{"compound": "amorphous indium-zinc oxide (5:1 In:Zn)", "system": "Zn atom (bonded to 5 O; 3.68 Å from the defect) at an O vacancy holding one H (charge +1; as H on metal; the missing O was bonded to 3 In; nearest metals In at 2.0 Å, In at 2.0 Å, In at 2.2 Å, Zn at 3.3 Å and In at 3.6 Å)", "method": "LAK on r²SCAN geometries", "remark": "such values missed their lab check; a learned potential made the glass", "⁶⁷Zn quadrupolar coupling constant C_Q [MHz]": -21.9}
{"compound": "tetragonal strontium titanium trioxide", "system": "magnesium replacing titanium, spin magnetic moments of 0 and 1 μB in charge states 0 and -1, respectively, metastable in charge state -1", "method": "DD-r²SCAN", "remark": "one charge is never the lowest (negative U); depends on the cell's size; may include a distortion of the host itself", "mass-weighted atomic displacement between the relaxed 0 and -1 charge states [amu^½ Å]": 6.46, "maximum displacement of any atom between the q = 0 and q = -1 geometries [Å]": 1.14}
{"compound": "bilayer of GaSe-type Ga2SSe (Se-Ga-Ga-S from the bottom) on GaS in AbbA CaaC stacking", "system": "site letters run upward, cations lowercase and anions uppercase, layers constrained to equal in-plane lattice constants", "method": "optB86b-vdW", "remark": "not checked against measurements; sensitive to the choice of valence shells", "stacking energy relative to AbbA BccB [meV per unit cell]": -3.05, "distance from the top atomic plane of the lower layer to the bottom atomic plane of the upper layer [Å]": 3.182}
{"compound": "amorphous oxide with a metal composition of In:Ga:Zn = 1:4:1", "system": "In atom (bonded to 5 O; 2.44 Å from the defect) at an O vacancy holding one H (charge +1; as H on metal; the missing O was bonded to 1 In and 2 Ga; nearest metals Ga at 1.8 Å, Ga at 1.9 Å, In at 2.4 Å, Ga at 3.2 Å and Ga at 3.5 Å)", "method": "HSE06 on r²SCAN geometries", "remark": "such values missed their lab check, which had only other elements; a learned potential made the glass", "QCC C_Q for In-115 [MHz]": 293}
{"compound": "bare W(100)", "system": "one impact of a neutral 25 eV He atom, incident along the normal, on a line that passes 1.45 Å from W at the top and 1.70 Å from W at the top, slab at 0 K, depths below the host's highest atom, negative above it", "method": "r²SCAN molecular dynamics", "remark": "one trajectory, not a mean", "increase in potential energy at t = 0.4 fs [eV]": 0.06, "increase in potential energy at t = 2.3 fs [eV]": 0.22, "increase in potential energy at t = 4.1 fs [eV]": 0.63, "increase in potential energy at t = 6 fs [eV]": 1.62, "increase in potential energy at t = 8 fs [eV]": 4.27, "increase in potential energy at t = 10.1 fs [eV]": 7.33}
{"compound": "amorphous oxide with a metal composition of In:Ga:Zn = 2:1:1", "system": "O atom (bonded to 1 In, 1 Ga and 1 Zn; 2.51 Å from the defect) at an O vacancy holding one H (charge +1; as H on metal; the missing O was bonded to 1 In and 2 Ga; nearest metals Ga at 1.7 Å, Ga at 2.2 Å, In at 2.3 Å, In at 3.0 Å and Zn at 3.4 Å)", "method": "HSE06 on r²SCAN geometries", "remark": "such values missed their lab check; a learned potential made the glass", "oxygen-17 quadrupolar coupling C_Q [MHz]": -3.16}
{"compound": "2H-tungsten(IV) sulfide", "space_group": "P63/mmc, #194", "system": "sulfur vacancy, spin magnetic moments of 0 and 1 μB in charge states 0 and -1, respectively", "method": "HISS", "mass-weighted atomic displacement between the relaxed 0 and -1 charge states [amu^½ Å]": 1.75, "maximum displacement of any atom between the q = 0 and q = -1 geometries [Å]": 0.07}
{"compound": "β-gallium sesquioxide", "space_group": "C2/m, #12", "system": "magnesium–zinc complex (Mg_Ga–Zn_Ga), charge -1, spin 1/2, on the Ga site with 4 O at a mean 1.84 Å and the Ga site with 6 O at a mean 2.00 Å, about C1 symmetry, nucleus: Ga with 4 O at 1.83 to 1.86 Å, 3.3 Å from the atom with the most spin", "method": "HSE06", "remark": "the isotropic part lacks core polarization", "smallest-magnitude principal value of the ⁶⁹Ga hyperfine tensor [MHz]": -14.4, "intermediate-magnitude principal value of the ⁶⁹Ga hyperfine tensor [MHz]": -15.8, "largest-magnitude principal value of the ⁶⁹Ga hyperfine tensor [MHz]": -16.0}